With CCSD(T)//ωB97X-D3(BJ), we obtain for the gas-phase dissociative electron attachment e⁻ + Ga(allyl)Me → GaMe + allyl⁻ (remark: not checked against measurements) a thermochemical reaction threshold ΔE(0 K) of 0.31 eV.